Compound	Space group	Case	Theory	Remark	Result
amorphous SiOCN with 11% H (modelled as Si40O40N18C10H14)	-	one Kr atom, at one cell's bottleneck, in a ring of 7 Si, 2 N and 5 O atoms, centred 1.83 Å from the nearest atom of the undisturbed glass, closest contact Kr to O 2.57 Å, at the transition state	r²SCAN+rVV10	the glass is a bond-switching model	highest harmonic normal-mode frequency of the gas species with the glass network fixed 230 cm^-1; 2nd highest harmonic normal-mode frequency of the gas species with the glass network fixed 140 cm^-1
Si(110)-H surface (one H on each top Si atom) at an adsorbed HCl coverage of 1.6 per nm²	-	removal of one surface atom as SiHCl2(g), periodic surface cell, 1.25 nm² in area	rev-vdW-DF2//r²SCAN+rVV10	not checked against measurements; a rebuilt layer, which a real surface needn't reach; an upper bound	E<sub>removal</sub> (easiest site found, any ligands from the surface) 2.98 eV
Mn substituting for Ru at the Σ5 (310)[001] symmetric tilt grain boundary in RuAl with the CsCl structure	-	Ru substitutional site, 0.6 Å off the boundary plane, 1 solute/0.84 nm²	DFT-r2SCAN	not checked against measurements	segregation energy relative to a substitutional site in bulk RuAl (negative = favorable segregation) 0.20 eV
TiN(111)–Hf<sub>0.5</sub>Zr<sub>0.5</sub>O<sub>2</sub>–TiN(111) sandwich structure with Hf<sub>0.5</sub>Zr<sub>0.5</sub>O<sub>2</sub> in the orthorhombic phase	-	N atom (bonded to 6 Ti at 2.13 to 2.16 Å; 3.0 Å from the defect's centre; 3.5 Å into the electrode from the electrode's outer plane that the polarization points towards) at an N vacancy (3.5 Å into the electrode from the electrode's outer plane that the polarization points towards) in a stack	DFT-r2SCAN	one small model of the interface; the stack's own moments are left out	N Bader charge (ground state) -1.84 e
wurtzite gallium nitride	P6<sub>3</sub>mc	interstitial N (N<sub>i</sub>), lowest-energy configuration for each charge state	DD-r²SCAN	not checked against measurements	lowest principal value of the force dipole tensor at defect charge q = 0 (positive when it dilates the crystal) 10.9 eV; middle principal value of the elastic dipole tensor P<sub>ij</sub> at q = 0 (positive = expands the crystal) 12.4 eV; largest eigenvalue of the defect force-dipole tensor at charge 0 (positive when the defect expands the lattice) 23.0 eV
CHCHCHCHC(ads) → CHCCHCHC(ads) + H(ads) on the W(110) surface	-	-	harmonic transition-state theory on r²SCAN+rVV10//rev-vdW-DF2	the same calculation in rev-vdW-DF2 missed its lab check on barriers	log10 k<sub>f</sub>(200 °C) in s⁻¹ 11.1; log10 k<sub>f</sub>(300 °C) in s⁻¹ 11.4; log10 k<sub>f</sub>(400 °C) in s⁻¹ 11.6; log10 of the reverse rate constant in s⁻¹ at 300 °C, per site at unit coverages 1.7
reaction of the F⁻ anion with SiF<sub>3</sub>–SnH<sub>3</sub> (model compound for SiGeSn) that cleaves the Si–Sn linkage in water	-	3 added explicit waters, c(etchant) = 1 mol/L, along the associative path	LC-ωPBE-D3(BJ)/SMD//B3LYP-D4	this method missed its lab check; rough, as its top isn't a saddle	overall free-energy barrier ΔG‡ (25 °C, largest climb from the reactants or any earlier minimum) 31.7 kJ mol⁻¹; decadic logarithm of the Eyring–Polanyi rate per bond in s⁻¹ at 25 °C with etchant at 1 mol dm⁻³ 7.2
β-silicon nitride	P6<sub>3</sub>/m	interstitial Rh (Rh<sub>i</sub>), total magnetization (μB): 1 for q = 0, 0 for q = -1	DFT-HSE06	-	ΔQ (0/-1) 4.87 amu^½ Å; largest single-atom relaxation between charge states 0 and -1 0.45 Å
Ca3Pd	Pnma	r2SCAN structure, axes c < a < b	LAK + Boltzmann transport with a constant relaxation time	the same calculation in r2SCAN missed its lab check on Hall coefficients for a constant mean free path; the mean Hall coefficient's sign depends on the scattering that is assumed	ordinary low-field Hall coefficient R<sub>H</sub> for B ∥ a at 295 K (negative for electrons) -5.05 ×10⁻¹⁰ m³/C; ordinary R<sub>H</sub> (B ∥ b, B → 0, 295 K) -2.76 ×10⁻¹⁰ m³/C; weak-field ordinary Hall constant at 295 K for a c-axis field (positive if hole-like) -0.192 ×10⁻¹⁰ m³/C; orientationally averaged weak-field ordinary Hall coefficient at 295 K -2.67 ×10⁻¹⁰ m³/C
conversion of adsorbed IrCl<sub>2</sub> and adsorbed hydrogen into adsorbed IrCl and adsorbed HCl on Ir(111)	-	-	RPBE//rev-vdW-DF2	a bond is so stretched that an adsorbate may be little more than its pieces; the top lies below the separated reactants or products	activation barrier from reactants adsorbed at infinite separation 0.78 eV
nickel monoaluminide (NiAl)	Pm-3m	Co at the Al position (Co<sub>Al</sub>)	DFT-PBEsol	-	on-site magnetic moment of the Co point defect, component along the net moment of the supercell 1.30 Bohr magnetons
(101) surface of α-cristobalite SiO<sub>2</sub> with 4.9 Q³ silanols per nm²	-	reaction O-SiHCl2* + H → O-SiHCl* + HCl (ligand's removal by a hydrogen atom; following O-H* + SiHCl3 → O-SiHCl2* + HCl; the grafted Si is bonded to one O of the surface), simulation box cross-sectional area: 1.63 nm2	HSE06-D3(BJ)//r²SCAN+rVV10	not checked against measurements; no other adsorption site was searched	E(pre-reaction complex) − E(surface) − E(gas-phase reactant) -0.03 eV